Simulation summary

| Compound | Case | Theory | Remark | Result |
|---|---|---|---|---|
| Pca2₁ ZrO2 with 6.25% Sn on the cation sites | (111)-oriented film, ε = 0% (biaxial), one Zr30Sn2O64 special quasirandom structure, monodomain, x1 along the long cell axis, x3 along P referenced to fluorite | DFT-r2SCAN | not checked against measurements | d33,f (clamped film, out-of-plane) -3.40 pm/V |
| polar orthorhombic (Pca21) HfO2 with La on 6.25% of the cation sites and V on 6.25% of the cation sites | stress-free, one quasi-random Hf28La2V2O64 cell, single domain, axis 1 the long one and 3 along the polarization as counted from fluorite | r²SCAN+rVV10 | not checked against measurements; functionals disagree widely | d33,f (clamped film, along c) -3.76 pm/V |